First-principles data

r²SCAN+rVV10 with HSE06 band edges predicts that cubic NaF(100)/cubic CaO(100) has an Ev(NaF) - Ev(CaO) of -3.53 eV and an Ec(NaF) - Ec(CaO) of -0.00542 eV. r²SCAN+rVV10 with HSE06 band edges gives orthorhombic Rb2ZnCl4(001)/cubic PbTiO3(110) an Ev(Rb2ZnCl4) - Ev(PbTiO3) of -2.30 eV and an Ec(Rb2ZnCl4) - Ec(PbTiO3) of 0.957 eV. r²SCAN+rVV10 with HSE06 band edges gives cubic CaO(100)/cubic SrTiO3(100) an Ev(CaO) - Ev(SrTiO3) of -0.730 eV and an Ec(CaO) - Ec(SrTiO3) of 1.25 eV. r²SCAN+rVV10 with HSE06 band edges predicts that Fm-3m SrO(100) on P-1 HfZrO4(001) [baddeleyite (001)] has an Ev(SrO) - Ev(HfZrO4) of 0.489 eV and an Ec(SrO) - Ec(HfZrO4) of -0.105 eV. r²SCAN+rVV10 with HSE06 band edges predicts that Fm-3m LiBr(110) on Fddd Sc2Se3(001) has an Ev(LiBr) - Ev(Sc2Se3) of -1.92 eV and an Ec(LiBr) - Ec(Sc2Se3) of 2.97 eV. r²SCAN+rVV10 with HSE06 band edges gives cubic GaAs(110)/monoclinic Ba3As14(010), coincidence cell 2 an Ev(GaAs) - Ev(Ba3As14) of 0.921 eV and an Ec(GaAs) - Ec(Ba3As14) of 0.468 eV. r²SCAN+rVV10 with HSE06 band edges predicts that rhombohedral RbSmO2(10-14)/M'-GdTaO4(010) (remark: 4f levels left out) has an Ev(RbSmO2) - Ev(GdTaO4) of 0.922 eV and an Ec(RbSmO2) - Ec(GdTaO4) of 0.204 eV. r²SCAN+rVV10 with HSE06 band edges predicts that monoclinic HfO2(10-1)/zinc-blende ZnTe(110) has an Ev(HfO2) - Ev(ZnTe) of -2.87 eV and an Ec(HfO2) - Ec(ZnTe) of 0.758 eV. r²SCAN+rVV10 with HSE06 band edges gives tetragonal SnF4(001)/chalcopyrite CuAlTe2(001), coincidence cell 2 an Ev(SnF4) - Ev(CuAlTe2) of -3.74 eV and an Ec(SnF4) - Ec(CuAlTe2) of -0.307 eV. r²SCAN+rVV10 with HSE06 band edges gives fluorite CaF2(111)/α-Bi2Ti4O11(201) an Ev(CaF2) - Ev(Bi2Ti4O11) of -2.47 eV and an Ec(CaF2) - Ec(Bi2Ti4O11) of 3.47 eV. r²SCAN+rVV10 with HSE06 band edges gives cubic LiCl(100)/trigonal Pd3P2S8(0001) an Ev(LiCl) - Ev(Pd3P2S8) of -0.868 eV and an Ec(LiCl) - Ec(Pd3P2S8) of 4.50 eV. r²SCAN+rVV10 with HSE06 band edges gives orthorhombic GeS(001)/InSe(0001) [P6_3/mmc] an Ev(GeS) - Ev(InSe) of 0.615 eV and an Ec(GeS) - Ec(InSe) of 1.18 eV.